Calculated properties

PtNiGe2Si2 [R-3m] (+2.4% strain applied along the [0001] axis) was studied in AM05, where its density of states within about 0.2 eV of the Fermi level equals 0.349 states/eV per atom.
Pb4GeSe3Te2 [R3m] was studied in DFT-PBEsol (remark: without LO-TO splitting), where its top optical phonon equals 151 cm-1.
laitakarite (Bi4Se2S) was studied in HSE06+D3(BJ) (remark: without LO-TO splitting), where its top optical phonon equals 225 cm-1.
Within DFT (LDA), nickel germanide [P213] (remark: doubtful: the average over energy may be far from the value at the Fermi level itself, and can even change the other way) is found to have a density of states within about 0.2 eV of the Fermi level of 0.387 states/eV per atom.